{"compound": "CaAg5", "space_group": "F-43m", "method": "HSE", "density of states within about 0.2 eV of the Fermi energy [states/eV per atom]": 0.357}
{"compound": "Sc₂ZrGaN", "space_group": "P4/mmm", "method": "SCAN+rVV10", "density of states within about 0.2 eV of the Fermi energy [states/eV per atom]": 0.461}
{"compound": "V₂Pd", "space_group": "P4/nmm", "method": "GGA-PBEsol", "density of states within about 0.2 eV of the Fermi energy [states/eV per atom]": 0.889, "shear modulus (VRH average) [GPa]": 56.97, "VRH Young's modulus [GPa]": 156.1, "elastic constant C11 [GPa]": 281.4, "elastic constant C12 [GPa]": 157.3, "elastic constant C13 [GPa]": 168.6}
{"compound": "RuPt", "space_group": "P-3m1", "method": "HSE", "density of states within about 0.2 eV of the Fermi energy [states/eV per atom]": 0.954, "mean magnitude of the group velocity on the Fermi surface [10⁵ m/s]": 5.068}
{"compound": "Ta₂Ti₂CN", "space_group": "P-3m1", "method": "r²SCAN", "density of states within about 0.2 eV of the Fermi energy [states/eV per atom]": 0.599, "direction-averaged Drude plasma frequency [eV]": 3.514, "bare in-plane plasma frequency ω_p,ab [eV]": 3.480, "unscreened plasma frequency along c [eV]": 3.581, "direction-averaged resistivity scaling figure of merit (ρ_0λ) [10⁻¹⁶ Ω m²]": 14.84, "bulk resistivity × MFP, basal plane [10⁻¹⁶ Ω m²]": 15.08}
{"compound": "Ta₃Pd", "space_group": "Pm-3n", "method": "GGA-PBEsol", "density of states within about 0.2 eV of the Fermi energy [states/eV per atom]": 1.068, "shear modulus (VRH average) [GPa]": 92.80, "VRH Young's modulus [GPa]": 244.6, "elastic constant C11 [GPa]": 428.9, "elastic constant C12 [GPa]": 121.0, "elastic constant C44 [GPa]": 65.30}
{"compound": "Ga₄N₃As", "space_group": "P3m1", "system": "-1.5% uniaxial strain parallel to [1-100]", "method": "r²SCAN", "density of states within about 0.2 eV of the Fermi energy [states/eV per atom]": 0.095, "energy relative to the unstrained structure [meV/atom]": 1.758, "stress along the uniaxial loading direction (positive for tension) [GPa]": -2.734}
{"compound": "NbMo₅", "space_group": "Cmmm", "method": "optB88-vdW", "density of states within about 0.2 eV of the Fermi energy [states/eV per atom]": 0.557}
{"compound": "Pd₅Sn", "space_group": "C2/m", "system": "-1.5% (010) biaxial strain", "method": "r²SCAN", "density of states within about 0.2 eV of the Fermi energy [states/eV per atom]": 0.573, "energy relative to the unstrained structure [meV/atom]": 3.758, "mean in-plane stress (negative in compression) [GPa]": -2.812}
{"compound": "CoPd₃", "space_group": "I4/mmm", "experimental value": "CoPd3 (phase not stated): ordered moment = 2 μB (for Co, neutron diffraction)", "method": "GGA-PBEsol", "density of states within about 0.2 eV of the Fermi energy [states/eV per atom]": 1.119, "mean magnitude of the group velocity on the Fermi surface [10⁵ m/s]": 2.960, "spin polarization near the Fermi level [%]": -60.78, "maximum local spin moment [Bohr magnetons]": 2.098}
{"compound": "delta-AuSn", "space_group": "P6₃/mmc", "system": "[11-20] axis strained by +1%, remaining dimensions unchanged", "method": "GGA-PBEsol", "density of states within about 0.2 eV of the Fermi energy [states/eV per atom]": 0.323, "mean magnitude of the group velocity on the Fermi surface [10⁵ m/s]": 11.37, "direction-averaged Drude plasma frequency [eV]": 7.329, "direction-averaged resistivity scaling figure of merit (ρ_0λ) [10⁻¹⁶ Ω m²]": 10.95, "energy relative to the unstrained structure [meV/atom]": 0.727, "stress along the uniaxial loading direction (positive for tension) [GPa]": 1.054}
{"compound": "TaW₃N₄", "space_group": "Amm2", "method": "vdW-DF-cx", "density of states within about 0.2 eV of the Fermi energy [states/eV per atom]": 0.449}
{"compound": "LuCoPO", "space_group": "P4/nmm", "system": "-1.5% (001) biaxial strain", "method": "r2SCAN+rVV10", "density of states within about 0.2 eV of the Fermi energy [states/eV per atom]": 0.235, "spin polarization near the Fermi level [%]": 39.39, "maximum local spin moment [Bohr magnetons]": 0.493, "energy relative to the unstrained structure [meV/atom]": 5.348, "mean in-plane stress (negative in compression) [GPa]": -4.215}
{"compound": "Sc₂NbGaC", "space_group": "P4/mmm", "method": "WC", "density of states within about 0.2 eV of the Fermi energy [states/eV per atom]": 0.613}
{"compound": "ZnZr3", "space_group": "P63/mmc", "system": "on the lattice of MgZr3", "method": "r²SCAN", "remark": "doubtful: the average over energy may be far from the value at the Fermi level itself, and can even change the other way", "density of states within about 0.2 eV of the Fermi energy [states/eV per atom]": 1.306}
{"compound": "MgZr₂Rh₃", "space_group": "P4/mmm", "system": "fixed MgTi₂Rh₃ cell", "method": "WC", "density of states within about 0.2 eV of the Fermi energy [states/eV per atom]": 0.627}